1. 3C-SiC in F-43m, Mg on Si's site, 3C polytype, charge -1, spin 1/2, about C3v symmetry, nucleus: Si with 4 C at 1.82 to 1.90 Å, 3.78 Å from the atom with the most spin, mean of 6 alike: PBEsol on HSE06 geometries net spin on the atom (in its Voronoi cell) 0.000 electrons
2. HfO2 in Pca21, La on Hf's site next to Ta on Hf's site, charge -1, spin 1/2, about C1 symmetry, nucleus: Hf with 7 O at 2.03 to 2.27 Å, 3.43 Å from the atom with the most spin: DD-PBE0 on HSE06 geometries (remark: the electron may be partly the host's own) net spin on the atom (in its Voronoi cell) 0.001 electrons
3. diamond-cubic Ge in Fd-3m, Ga on Ge's site next to a vacancy of Ge, at the measured lattice, charge -2, spin 1/2, about Cs symmetry, nucleus: Ga with 3 Ge at 2.43 Å, part of the defect, 3.73 Å from the atom with the most spin: HSE06 (remark: probably depends on the cell's size; sensitive to the k-mesh) net spin on the atom (in its Voronoi cell) -0.001 electrons, net s spin on the atom (in its PAW sphere) -0.001 electrons, net d spin on the atom (in its PAW sphere) 0.002 electrons
4. Si (elemental silicon), Li–Pt complex (Liᵢ–Pt_Si), charge -1, spin 1, about Cs symmetry, nucleus: Si with 4 Si at 2.35 to 2.36 Å, 3.82 Å from the atom with the most spin, mean of 2 alike: r²SCAN on HSE06 geometries (remark: the ground state is unsure; sensitive to the k-mesh) net spin on the atom (in its Voronoi cell) 0.038 electrons
5. HfZrO₄ (hafnium zirconate) in Pc, H–La complex (Hᵢ–La_Zr), polar orthorhombic phase, Hf and Zr in alternate (001) planes, charge -1, spin 1/2, about C1 symmetry, nucleus: Hf with 7 O at 2.06 to 2.23 Å, 3.37 Å from the atom with the most spin: PBEsol on HSE06 geometries (remark: this charge is never the stable one) net spin on the atom (in its Voronoi cell) 0.029 electrons
6. monoclinic zirconium(IV) oxide in P2₁/c, Cr atom occupying a Zr lattice site (Cr_Zr), charge +1, spin 1/2, about C1 symmetry, nucleus: Cr with 6 O at 1.62 to 2.28 Å, part of the defect and with the most spin: PBEsol on HSE06 geometries net spin on the atom (in its Voronoi cell) 1.018 electrons
7. GaP (gallium monophosphide), Te–O complex (Te_P–O_P), charge +1, spin 1/2, about C1 symmetry, nucleus: Ga with 4 P at 2.36 Å, 3.87 Å from the atom with the most spin, the lower in isotropic coupling's size of 2 such: DD-PBE0 on HSE06 geometries (remark: this charge is never the stable one) net spin on the atom (in its Voronoi cell) 0.021 electrons